First-principles data

Crystal & Space group & System & Functional & Remark & Result & observed \\
\hline
Ga4NAs2P & R3m & - & DFT-PBEsol & without LO-TO splitting & highest-frequency Γ mode without LO–TO splitting 568 cm^-1 & - \\
Mg3Ir2RhAl3 & P-62m & - & PET-OMAD-S (machine-learned potential) & - & elastic constant C$_{44}$ 62.11 GPa; isotropic Poisson ratio (VRH) 0.307; longitudinal acoustic velocity (polycrystalline average) 5.123 km/s; polycrystalline transverse sound velocity 2.703 km/s; Debye temperature from elastic constants 361.9 K & - \\
tetragonal Y$_{2}$AgAu$_{3}$In$_{2}$ & P$\bar{4}$m2, No. 115 & - & DFT-PBEsol & - & compression modulus 102 GPa & - \\
monoclinic zinc metavanadate & C2, No. 5 & [010], [001] shear strain component = +3.6% & DFT-PBEsol & - & mean nearest-neighbour (NN) spacing 1.733 Å; minimum first-shell distance around Zn 1.907 Å & - \\
tetragonal LaRhP & I4$_{1}$md, No. 109 & - & MACE-MPA-0 (machine-learned potential) & without LO-TO splitting & highest-frequency Γ mode without LO–TO splitting 258 cm^-1 & - \\
tetragonal Ga$_{2}$NAs & P$\bar{4}$m2, No. 115 & - & hybrid DFT (HSE06) & - & average volume per atom 16 Å^3/atom & - \\
WNbGeSi3 & Cm & - & PET-OMAD-S (machine-learned potential) & - & compression modulus 179 GPa & - \\
rhombohedral ordered Cd$_{0.25}$Zn$_{0.75}$Te & R3m, No. 160 & uniaxially strained by +3% along [11$\bar{2}$0] & bond-order (force field) & - & E(ε) − E(0) 3.276 meV per atom; uniaxial stress (tension positive) 1.255 GPa & - \\
monoclinic HgBi$_{2}$F$_{8}$ & C2/m, No. 12 & - & SevenNet-l3i5 (machine-learned potential) & - & formation energy from the elements -2.2 eV atom⁻¹ & - \\
rhombohedral Cd$_{4}$PbS$_{5}$ & R3m, No. 160 & - & DFT-PBEsol & - & average volume per atom 26 Å^3/atom & - \\
tetragonal magnesium telluride & P4$_{2}$/mnm, No. 136 & - & PBEsol+D3(BJ) & - & calculated energy band gap 2.2 eV & MgTe (zincblende, F-43m): band gap = 3.4 eV (direct, low temperature) \\
Zn5Se4Te & I-4m2 & -2% biaxial strain in the (100) plane & PET-OMAD-S+D3(BJ) (machine-learned potential) & - & softest optical mode frequency at q = 0 (negative if unstable) 40.50 cm^-1 & - \\
rhombohedral CuAgS$_{2}$C$_{2}$O$_{6}$F$_{6}$ & R3, No. 146 & - & r2SCAN+D3(BJ) & - & max. Γ phonon freq. (computed cell) 1192 cm^-1 & - \\
Ba5PbSr2Ta4O18 & P-6 & - & DFT (r2SCAN) & doubtful: the cell and its end members may not have kept one structure & ΔE$_{mix}$ vs. P63/m Ba$_{3}$SrTa$_{2}$O$_{9}$ and P63/m Pb$_{3}$SrTa$_{2}$O$_{9}$ 8.934 meV per atom & - \\
Na2ScInBr6 & R3 & - & DFT (r2SCAN) & - & static dielectric constant 11 & - \\
MgYNi2P2 & P-3m1 & - & DFT-PBEsol & - & average volume per atom 15 Å^3/atom & - \\
tetragonal TiAg$_{2}$Au & I4/mmm, No. 139 & - & HSEsol & - & softest optical mode frequency at q = 0 (negative if unstable) 111.4 cm^-1 & - \\
Cs2K3NaH4F2 & C2 & +0.5% biaxial strain in the (001) plane & hybrid DFT (HSE06) & - & calculated energy band gap 4.2 eV & - \\
tetragonal PtNiCoAl$_{3}$ & P4mm, No. 99 & - & AM05 & - & average volume per atom 12 Å^3/atom & - \\
tetragonal Fe$_{2}$CrCSn & P4/mmm, No. 123 & uniaxially strained by -1.5% along [001] & hybrid DFT (HSE06) & - & magnetic moment 1.9 μB/atom & - \\
orthorhombic Lu$_{4}$Se$_{3}$O$_{4}$ & Amm2, No. 38 & - & OFR2 & - & harmonic average of the effective mass of holes over crystal directions 0.162 m0 & - \\
InBi & F-43m & - & DFT (r2SCAN) & - & lattice parameter a 6.754 Å; ρ 6.979 g cm⁻³; mean nearest-neighbour (NN) spacing 2.925 Å; Bi–neighbour distance averaged over the 4 closest atoms 2.925 Å & - \\
rhombohedral ordered W$_{0.5}$Mo$_{0.5}$O$_{3}$ & R3m, No. 160 & uniaxially strained by +2% along [0001] & DFT (r2SCAN) & - & average volume per atom 14 Å^3/atom & - \\
rhombohedral Rb$_{2}$K$_{2}$BeAsP & R3m, No. 160 & - & TM & - & average volume per atom 34 Å^3/atom & - \\
monoclinic Rb$_{2}$SnCd$_{2}$Te$_{4}$ & C2/m, No. 12 & - & DFT (r2SCAN) & - & formation energy from the elements -0.8 eV atom⁻¹ & - \\
tetragonal CuAu$_{2}$InSb$_{2}$ & P$\bar{4}$m2, No. 115 & cell parameters taken from AgAu$_{2}$InSb$_{2}$ & r2SCAN-L & - & DOS within ~0.2 eV of E$_{F}$ 0.383 states/eV per atom & - \\
tetragonal Y$_{3}$Mg$_{2}$Al & P4/mmm, No. 123 & - & rev-vdW-DF2 & - & DOS within ~0.2 eV of E$_{F}$ 0.925 states/eV per atom & - \\
cubic LiTaOsSn & F$\bar{4}$3m, No. 216 & - & DFT-PBEsol & - & elastic constant C$_{44}$ 115.7 GPa; isotropic Poisson ratio (VRH) 0.301; longitudinal acoustic velocity (polycrystalline average) 4.817 km/s; polycrystalline transverse sound velocity 2.568 km/s; Debye temperature from elastic constants 342.1 K & - \\
triclinic Hf$_{2}$Nb$_{3}$V$_{3}$S$_{12}$ & P1, No. 1 & - & LAK & doubtful: it includes the strain energy of another functional's geometry & ΔE$_{mix}$ vs. R$\bar{3}$ HfNb$_{3}$S$_{6}$ and R$\bar{3}$ HfV$_{3}$S$_{6}$ 6.169 meV per atom & - \\
Ti3Mo2 & R-3m & - & optB88-vdW & - & average volume per atom 16 Å^3/atom & - \\
orthorhombic CsRbGeBrCl$_{3}$ & Imm2, No. 44 & - & DFT-PBEsol & - & formation energy from the elements -1.5 eV atom⁻¹ & - \\
hexagonal AuZn$_{5}$ & P$\bar{6}$2m, No. 189 & - & DFT (r2SCAN) & - & lattice parameter a 4.787 Å; c-axis lattice parameter 4.386 Å; ρ 9.996 g cm⁻³; mean nearest-neighbour (NN) spacing 2.706 Å; minimum first-shell distance around Zn 2.701 Å; longest Zn bond length in the first coordination shell 2.832 Å & - \\